formula	symmetry	functional	net magnetic moment [μB per atom]
RaFe₂OS₂	Pmmn, orthorhombic	DFT-r2SCAN	0.00
NaPuWO4(SO4)	I-4	DFT-r2SCAN	0.42